Ba4Bi2S [C2/m] was studied in WC, where its electron effective mass equals 0.11 m_e.

Within r2SCAN+D3(BJ)-ATM, RbLiCdS2 [C2/m] is found to have an electron effective mass of 0.29 m_e.

PtSnMoS6 [P312] was studied in LDA (remark: doubtful: the gap is so narrow that the bands may be inverted), where its electron effective mass equals 0.69 m_e.

Within r2SCAN, Sc3AlSe4Te2 [C2] (remark: doubtful) is found to have an electron effective mass of 0.58 m_e.

Na5LiBi2O8 [Cmmm] was studied in PBEsol (remark: doubtful: it relaxed to a cell whose proportions differ from the given one's by over 8%), where its electron effective mass equals 0.49 m_e.

magnesium orthogermanate [Fddd] was studied in vdW-DF2, where its electron effective mass equals 0.35 m_e.

Within HSE06, KRbAl2As2O [P-1] (remark: doubtful) is found to have an electron effective mass of 0.23 m_e.

Within LDA, MgZnIn4Si2N8 [Amm2] is found to have an electron effective mass of 0.18 m_e.